| crystal | symmetry | system | method | remark | result | experiment |
|---|---|---|---|---|---|---|
| MgV2O5 | Cmcm | - | TASK | - | computed E$_{gap}$ 1.1 eV | - |
| ScNbCo4 | F-43m | - | TM | - | formation energy per atom -0.2 eV atom⁻¹ | - |
| FePtPd2 | P3m1 | spins parallel | optB86b-vdW | - | atomic volume 14 Å3/atom | - |
| PdNi$_3$B$_2$ | No. 42 | under uniaxial strain of +2% in the [100] direction | PBEsol | - | atomic volume 9 Å3/atom | - |
| CsEuTe$_2$ | No. 194 | under uniaxial strain of +2.4% in the [0001] direction | PBEsol | - | magnetic moment 1.5 Bohr magnetons per atom | - |
| CsKMgPb | No. 38 | - | HSE06 | doubtful: the gap is so narrow that the bands may be crossed or inverted | computed E$_{gap}$ 0.1 eV | - |
| TiFeO3 | R-3c | - | AM05 | not the ground state | density of states within about 0.2 eV of the Fermi energy 0.676 states/eV per atom; spin polarisation near the Fermi level -94.74 %; maximum local spin moment 3.570 μ_B | TiFeO3 (ilmenite, R-3): ordered moment = 4 μB (for Fe) |
| AsTe | No. 225 | - | HSE06 | - | formation energy per atom 0.2 eV atom⁻¹ | - |
| Hf$_2$CrSi$_6$ | No. 21 | - | PBEsol | - | density of states within about 0.2 eV of the Fermi energy 0.319 states/eV per atom | - |
| MgGe6 | Cmcm | - | PET-OMat-S (machine-learned potential) | - | atomic volume 23 Å3/atom | - |
| InSbSe2 | R-3m | - | LDA | - | bulk modulus B$_0$ 47 GPa | - |
| KNaNb$_2$O$_6$ | No. 25 | - | HSE06 | - | computed E$_{gap}$ 3.3 eV | - |
| HgZn$_5$Se$_4$Te$_2$ | No. 157 | - | r²SCAN | - | formation energy per atom -0.6 eV atom⁻¹ | - |
| Nb$_2$Hf$_2$C$_3$ | No. 160 | - | r²SCAN | - | density 10.34 g/cm3; average nearest-neighbour interatomic distance 2.221 Å; unit-cell edge length a 3.230 Å; unit-cell parameter c 30.86 Å; average distance from the Nb site to the atoms in its nearest-neighbour shell 2.234 Å | - |
| CdSiBr6 | R-3 | - | WC | - | electron effective mass m* 0.25 m₀ | - |
| CrMnNi$_6$ | No. 123 | - | PBEsol | - | unit-cell edge length a 3.493 Å; unit-cell parameter c 7.001 Å; density 8.925 g/cm3; average nearest-neighbour interatomic distance 2.454 Å | - |